First-principles data

| Compound | System | Method | Voronoi atomic spin population ρ [electrons] |
|---|---|---|---|
| Si | Co interstitial neighboring a substitutional B impurity, charge 0, spin 1, about C3v symmetry, nucleus: Co with 1 B at 2.17 Å and 9 Si at 2.44 to 2.79 Å, part of the defect and with the most spin | r2SCAN on HSE06 geometries | 1.619 |
| 4H-SiC | O interstitial neighboring the N interstitial, 4H polytype, charge +2, spin 1/2, about Cs symmetry, nucleus: Si with 4 C at 1.86 to 1.97 Å, 2.81 Å from the atom with the most spin, mean of 2 alike | r2SCAN on HSE06 geometries | 0.041 |